Relaxed structures from a DFT study of Al(iPr-amd) adsorbed on Al/Cu-terminated θ-CuAl2(101)

They can include metastable forms and reference structures, such as a clean host or a free molecule. Learned potentials proposed many of the starting structures, and made any amorphous part.

A slab (Al65C8Cu32H17N2), relaxed in rev-vdW-DF2 with the first 40 atoms held:
124
Lattice="14.366 0 0 -5.9777 13.0633 0 0 0 25" pbc="T T F"
Al 4.841 0.175 6
Al 9.481 1.808 6
Al -0.245 3.441 6
Al 4.395 5.074 6
Al 9.035 6.707 6
Al -0.691 8.339 6
Al 3.949 9.972 6
Al 8.589 11.605 6
Cu 0.677 1.055 6.348
Cu 5.317 2.688 6.348
Cu 9.958 4.321 6.348
Cu 0.232 5.954 6.348
Cu 4.872 7.587 6.348
Cu 9.512 9.22 6.348
Cu -0.214 10.852 6.348
Cu 4.426 12.485 6.348
Al 12.49 0.901 6.696
Al 2.764 2.534 6.696
Al 7.404 4.167 6.696
Al -2.322 5.8 6.696
Al 2.318 7.433 6.696
Al 6.958 9.066 6.696
Al -2.768 10.699 6.696
Al 1.872 12.332 6.696
Al 7.045 1.556 7.896
Al 11.685 3.189 7.896
Al 1.959 4.822 7.896
Al 6.599 6.455 7.896
Al -3.127 8.088 7.896
Al 1.513 9.721 7.896
Al 6.153 11.353 7.896
Al -3.573 12.986 7.896
Cu 4.492 1.402 8.244
Cu 9.132 3.035 8.244
Cu -0.594 4.668 8.244
Cu 4.046 6.301 8.244
Cu 8.686 7.934 8.244
Cu -1.04 9.567 8.244
Cu 3.6 11.2 8.244
Cu 8.24 12.833 8.244
Al 10.024 0.654 8.603
Al 0.324 2.258 8.625
Al 4.949 3.9 8.597
Al 9.583 5.539 8.589
Al -0.126 7.175 8.597
Al 4.497 8.806 8.592
Al 9.135 10.439 8.583
Al -0.576 12.075 8.578
Al -2.789 10.647 9.739
Al 12.47 0.85 9.757
Al 2.759 2.492 9.773
Al 7.378 4.11 9.784
Al -2.337 5.752 9.75
Al 2.306 7.386 9.777
Al 6.941 9.012 9.773
Al 1.834 12.305 9.794
Cu 3.641 0.086 10.122
Cu -1.432 3.354 10.142
Cu 7.829 6.625 10.136
Cu -1.894 8.269 10.149
Cu 2.737 9.903 10.145
Cu 8.282 1.757 10.223
Cu 3.216 4.994 10.167
Cu 7.38 11.531 10.151
Al 5.753 1.548 10.409
Al 10.394 3.149 10.508
Al 0.637 4.814 10.498
Al 5.287 6.436 10.505
Al 9.912 8.052 10.509
Al 0.187 9.72 10.522
Al 4.827 11.324 10.513
Al -4.887 12.97 10.529
Al 9.526 5.468 11.637
Al 9.059 10.369 11.642
Al 9.963 0.569 11.651
Al 0.288 2.217 11.685
Al 4.951 3.844 11.687
Al -0.211 7.128 11.653
Al 4.426 8.751 11.651
Al -0.673 12.043 11.678
Cu 12.107 1.978 12.036
Cu 2.334 3.647 12.026
Cu 7.007 5.264 12.021
Cu -2.745 6.878 12.03
Cu 1.893 8.529 12.041
Cu 6.536 10.143 12.037
Cu -3.197 11.754 11.992
Cu 7.363 0.406 12.097
Al 2.997 1.268 12.292
Al 12.139 4.506 12.306
Al 1.91 11.048 12.341
Al 2.313 6.135 12.365
Al 6.953 7.752 12.363
Al -2.787 9.372 12.353
Al 6.512 12.648 12.352
Al 7.622 2.949 12.589
Al 5.449 1.481 13.318
H 9.861 3.181 13.766
N 7.981 2.841 14.51
C 9.421 3.107 14.785
H 9.889 0.99 14.948
H 3.22 2.925 14.941
H 9.128 5.259 14.912
N 5.859 2.087 15.106
H 3.699 0.318 15.196
H 11.249 2.079 15.29
H 10.77 4.708 15.317
C 10.167 1.937 15.434
C 9.701 4.471 15.425
C 7.087 2.537 15.453
C 3.727 3.053 15.91
H 4.179 4.056 15.919
C 4.197 0.563 16.148
C 4.789 1.974 16.132
H -1 12.872 16.327
H 9.982 1.839 16.512
H 9.458 4.513 16.496
H 2.963 3.006 16.701
H 3.442 0.48 16.944
C 7.415 2.7 16.92
H 5.225 2.145 17.123
H 8.458 2.961 17.075
H 6.803 3.503 17.358
H 7.206 1.774 17.474

A slab (Al65C8Cu32H17N2), relaxed in rev-vdW-DF2 with the first 40 atoms held:
124
Lattice="14.366 0 0 -5.9777 13.0633 0 0 0 25" pbc="T T F"
Al 4.841 0.175 6
Al 9.481 1.808 6
Al -0.245 3.441 6
Al 4.395 5.074 6
Al 9.035 6.707 6
Al -0.691 8.339 6
Al 3.949 9.972 6
Al 8.589 11.605 6
Cu 0.677 1.055 6.348
Cu 5.317 2.688 6.348
Cu 9.958 4.321 6.348
Cu 0.232 5.954 6.348
Cu 4.872 7.587 6.348
Cu 9.512 9.22 6.348
Cu -0.214 10.852 6.348
Cu 4.426 12.485 6.348
Al 12.49 0.901 6.696
Al 2.764 2.534 6.696
Al 7.404 4.167 6.696
Al -2.322 5.8 6.696
Al 2.318 7.433 6.696
Al 6.958 9.066 6.696
Al -2.768 10.699 6.696
Al 1.872 12.332 6.696
Al 7.045 1.556 7.896
Al 11.685 3.189 7.896
Al 1.959 4.822 7.896
Al 6.599 6.455 7.896
Al -3.127 8.088 7.896
Al 1.513 9.721 7.896
Al 6.153 11.353 7.896
Al -3.573 12.986 7.896
Cu 4.492 1.402 8.244
Cu 9.132 3.035 8.244
Cu -0.594 4.668 8.244
Cu 4.046 6.301 8.244
Cu 8.686 7.934 8.244
Cu -1.04 9.567 8.244
Cu 3.6 11.2 8.244
Cu 8.24 12.833 8.244
Al 10.026 0.647 8.589
Al 0.293 2.277 8.575
Al 4.949 3.919 8.582
Al 9.601 5.544 8.59
Al -0.141 7.159 8.607
Al 4.488 8.806 8.59
Al 9.152 10.437 8.583
Al -0.577 12.071 8.591
Al 2.744 2.466 9.709
Al 2.284 7.41 9.744
Al 6.916 9.017 9.728
Al 12.47 0.845 9.767
Al 7.385 4.136 9.787
Al -2.337 5.752 9.767
Al -2.781 10.635 9.764
Al 1.863 12.3 9.769
Cu 3.631 0.081 10.145
Cu -1.46 3.365 10.148
Cu 7.837 6.609 10.128
Cu 2.74 9.91 10.144
Cu 7.392 11.513 10.133
Cu 8.272 1.746 10.158
Cu 3.192 5.039 10.194
Cu -1.89 8.249 10.156
Al 5.328 6.442 10.439
Al 5.735 1.497 10.511
Al 10.354 3.162 10.518
Al 0.619 4.82 10.523
Al 9.95 8.037 10.486
Al 0.178 9.709 10.491
Al 4.838 11.342 10.501
Al -4.903 12.932 10.5
Al 4.94 3.849 11.518
Al 9.967 0.581 11.648
Al 0.222 2.191 11.618
Al 4.445 8.783 11.597
Al 9.518 5.476 11.668
Al -0.178 7.125 11.698
Al 9.084 10.362 11.656
Al -0.672 12.022 11.665
Cu 2.338 3.557 11.91
Cu 7.433 0.358 12.049
Cu 12.068 1.979 12.033
Cu 1.877 8.555 12.008
Cu 6.548 10.149 12.011
Cu -3.198 11.748 12.033
Cu -2.721 6.87 12.052
Cu 6.952 5.352 12.166
Al 7.54 7.902 12.241
Al 2.712 1.177 12.328
Al 7.422 2.886 12.342
Al 1.83 11.023 12.345
Al 6.535 12.655 12.337
Al 12.051 4.479 12.358
Al 2.414 6.2 12.357
Al -2.701 9.376 12.357
Al 5.276 6.761 13.299
H 3.572 3.942 13.883
N 3.48 5.997 14.088
H 5.003 10.414 14.323
H 1.236 4.537 14.661
C 3.419 4.635 14.739
N 4.639 7.719 14.935
C 3.518 7.059 15.019
H 7.023 9.066 15.115
H 3.408 10.178 15.076
C 2.061 4.281 15.344
H 5.542 4.623 15.255
C 4.491 10.181 15.271
H 2.021 3.193 15.507
H 1.439 7.023 15.506
C 4.565 4.417 15.722
C 4.982 8.844 15.825
C 2.381 7.387 15.932
H 4.57 3.367 16.05
H 4.716 10.985 15.987
H 2.305 8.472 16.08
C 6.492 8.846 16.053
H 1.889 4.77 16.313
H 6.841 7.875 16.434
H 4.465 5.049 16.621
H 4.484 8.653 16.793
H 6.757 9.624 16.784
H 2.519 6.919 16.921

A slab (Al65C8Cu32H17N2), relaxed in rev-vdW-DF2 with the first 40 atoms held:
124
Lattice="14.366 0 0 -5.9777 13.0633 0 0 0 25" pbc="T T F"
Al 4.841 0.175 6
Al 9.481 1.808 6
Al -0.245 3.441 6
Al 4.395 5.074 6
Al 9.035 6.707 6
Al -0.691 8.339 6
Al 3.949 9.972 6
Al 8.589 11.605 6
Cu 0.677 1.055 6.348
Cu 5.317 2.688 6.348
Cu 9.958 4.321 6.348
Cu 0.232 5.954 6.348
Cu 4.872 7.587 6.348
Cu 9.512 9.22 6.348
Cu -0.214 10.852 6.348
Cu 4.426 12.485 6.348
Al 12.49 0.901 6.696
Al 2.764 2.534 6.696
Al 7.404 4.167 6.696
Al -2.322 5.8 6.696
Al 2.318 7.433 6.696
Al 6.958 9.066 6.696
Al -2.768 10.699 6.696
Al 1.872 12.332 6.696
Al 7.045 1.556 7.896
Al 11.685 3.189 7.896
Al 1.959 4.822 7.896
Al 6.599 6.455 7.896
Al -3.127 8.088 7.896
Al 1.513 9.721 7.896
Al 6.153 11.353 7.896
Al -3.573 12.986 7.896
Cu 4.492 1.402 8.244
Cu 9.132 3.035 8.244
Cu -0.594 4.668 8.244
Cu 4.046 6.301 8.244
Cu 8.686 7.934 8.244
Cu -1.04 9.567 8.244
Cu 3.6 11.2 8.244
Cu 8.24 12.833 8.244
Al 10.026 0.647 8.59
Al 0.294 2.277 8.575
Al 4.95 3.92 8.582
Al 9.602 5.544 8.59
Al -0.141 7.16 8.606
Al 4.487 8.805 8.59
Al 9.152 10.437 8.583
Al -0.577 12.071 8.59
Al 2.745 2.468 9.712
Al 2.283 7.406 9.748
Al 6.916 9.017 9.729
Al 12.471 0.845 9.767
Al 7.386 4.137 9.786
Al -2.335 5.753 9.767
Al -2.781 10.635 9.764
Al 1.863 12.299 9.769
Cu 3.631 0.081 10.146
Cu -1.459 3.365 10.148
Cu 7.839 6.61 10.126
Cu 2.738 9.909 10.145
Cu 7.393 11.513 10.133
Cu 8.272 1.746 10.159
Cu 3.194 5.037 10.194
Cu -1.889 8.249 10.157
Al 5.33 6.441 10.44
Al 5.735 1.496 10.511
Al 10.355 3.162 10.518
Al 0.622 4.821 10.523
Al 9.953 8.038 10.484
Al 0.179 9.704 10.492
Al 4.839 11.343 10.5
Al -4.903 12.934 10.5
Al 4.942 3.848 11.515
Al 9.968 0.581 11.648
Al 0.223 2.193 11.619
Al 4.447 8.786 11.589
Al 9.521 5.477 11.667
Al -0.174 7.12 11.699
Al 9.086 10.364 11.656
Al -0.672 12.02 11.664
Cu 2.338 3.562 11.916
Cu 7.433 0.357 12.049
Cu 12.07 1.979 12.033
Cu 1.88 8.546 12.011
Cu 6.55 10.147 12.011
Cu -3.197 11.749 12.033
Cu -2.719 6.871 12.052
Cu 6.954 5.356 12.163
Al 7.563 7.905 12.24
Al 2.713 1.18 12.329
Al 7.421 2.887 12.342
Al 1.826 11.02 12.342
Al 6.535 12.653 12.337
Al 12.055 4.479 12.358
Al 2.427 6.191 12.371
Al -2.696 9.378 12.358
Al 5.292 6.793 13.297
H 3.663 3.948 13.888
N 3.52 6 14.095
H 4.929 10.447 14.3
H 1.324 4.474 14.704
C 3.505 4.635 14.746
N 4.645 7.748 14.931
C 3.54 7.062 15.025
H 6.992 9.161 15.086
H 3.347 10.17 15.067
H 5.635 4.683 15.232
C 4.43 10.206 15.253
C 2.168 4.244 15.374
H 2.162 3.156 15.541
H 1.473 6.942 15.556
C 4.671 4.451 15.713
C 4.963 8.887 15.813
C 2.405 7.364 15.949
H 4.71 3.402 16.041
C 6.474 8.934 16.03
H 4.636 11.022 15.962
H 2.281 8.449 16.064
H 1.999 4.732 16.344
H 6.853 7.977 16.416
H 4.566 5.08 16.612
H 4.477 8.689 16.785
H 6.721 9.725 16.753
H 2.585 6.937 16.951

A slab (Al65C8Cu32H17N2), relaxed in rev-vdW-DF2 with the first 40 atoms held:
124
Lattice="14.366 0 0 -5.9777 13.0633 0 0 0 25" pbc="T T F"
Al 4.841 0.175 6
Al 9.481 1.808 6
Al -0.245 3.441 6
Al 4.395 5.074 6
Al 9.035 6.707 6
Al -0.691 8.339 6
Al 3.949 9.972 6
Al 8.589 11.605 6
Cu 0.677 1.055 6.348
Cu 5.317 2.688 6.348
Cu 9.958 4.321 6.348
Cu 0.232 5.954 6.348
Cu 4.872 7.587 6.348
Cu 9.512 9.22 6.348
Cu -0.214 10.852 6.348
Cu 4.426 12.485 6.348
Al 12.49 0.901 6.696
Al 2.764 2.534 6.696
Al 7.404 4.167 6.696
Al -2.322 5.8 6.696
Al 2.318 7.433 6.696
Al 6.958 9.066 6.696
Al -2.768 10.699 6.696
Al 1.872 12.332 6.696
Al 7.045 1.556 7.896
Al 11.685 3.189 7.896
Al 1.959 4.822 7.896
Al 6.599 6.455 7.896
Al -3.127 8.088 7.896
Al 1.513 9.721 7.896
Al 6.153 11.353 7.896
Al -3.573 12.986 7.896
Cu 4.492 1.402 8.244
Cu 9.132 3.035 8.244
Cu -0.594 4.668 8.244
Cu 4.046 6.301 8.244
Cu 8.686 7.934 8.244
Cu -1.04 9.567 8.244
Cu 3.6 11.2 8.244
Cu 8.24 12.833 8.244
Al 10.039 0.645 8.584
Al 0.31 2.275 8.594
Al 4.944 3.908 8.591
Al 9.58 5.541 8.585
Al -0.129 7.173 8.582
Al 4.496 8.813 8.597
Al 9.141 10.423 8.627
Al -0.589 12.072 8.586
Al -2.345 5.744 9.737
Al 1.854 12.286 9.739
Al 12.474 0.846 9.765
Al 2.744 2.494 9.769
Al 7.386 4.109 9.775
Al 2.286 7.4 9.779
Al 6.934 9.011 9.764
Al -2.787 10.647 9.777
Cu 3.631 0.102 10.147
Cu 8.272 1.72 10.146
Cu 3.186 5.001 10.139
Cu 7.827 6.63 10.149
Cu -1.897 8.25 10.117
Cu -1.453 3.363 10.151
Cu 2.732 9.885 10.166
Cu 7.385 11.517 10.157
Al 0.202 9.685 10.447
Al 5.719 1.538 10.5
Al 10.354 3.148 10.511
Al 0.641 4.796 10.517
Al 5.271 6.428 10.513
Al 9.935 8.079 10.541
Al 4.831 11.302 10.513
Al -4.907 12.962 10.511
Al 4.873 3.852 11.648
Al 9.515 5.48 11.639
Al -0.206 7.121 11.622
Al -0.646 12.008 11.609
Al 9.954 0.562 11.657
Al 0.232 2.224 11.653
Al 4.415 8.734 11.672
Al 9.122 10.371 11.684
Cu 7.421 0.348 12.022
Cu 12.064 1.968 12.034
Cu 2.343 3.624 12.043
Cu 6.987 5.241 12.035
Cu -2.726 6.864 11.995
Cu 6.552 10.132 12.041
Cu -3.197 11.789 12.027
Cu 1.835 8.563 12.143
Al 12.02 4.469 12.343
Al 2.397 6.147 12.31
Al -2.341 9.468 12.329
Al 1.955 11.048 12.316
Al 6.519 12.642 12.345
Al 2.747 1.226 12.35
Al 7.388 2.845 12.362
Al 6.959 7.745 12.355
Al 0.027 9.388 13.722
H -0.648 12.5 14.281
H 0.192 6.007 14.511
N -0.172 10.719 15.138
H 2.408 7.081 15.326
C -0.553 12.117 15.316
H -1.3 6.28 15.442
H -2.681 11.688 15.429
H 1.496 12.828 15.445
C -0.213 6.144 15.527
N 0.116 8.566 15.482
H 3.737 0.282 15.904
H 6.25 0.966 15.92
C -1.931 12.29 15.963
C 0.542 12.963 15.974
H -0.014 5.221 16.091
C -0.05 9.764 16.067
C 0.441 7.344 16.209
C 1.959 7.165 16.328
H 2.426 8.024 16.833
H 2.204 6.253 16.894
H -1.938 11.997 17.023
H 0.693 12.707 17.033
H 0.018 7.42 17.228
C -0.095 9.947 17.556
H -0.197 10.998 17.835
H -0.943 9.386 17.978
H 0.822 9.549 18.014
